r2SCAN+rVV10 gives Hg2SnF6 (space group P-1, no. 2) a calculated band gap of 2.65 eV.
r2SCAN predicts that LiCaSb (space group Pnma) has an optical permittivity ε_opt of 9.02, a lowest zone-centre optical mode frequency of 67 cm-1 and a highest optical phonon frequency for q → 0 including the nonanalytic term of 361 cm-1.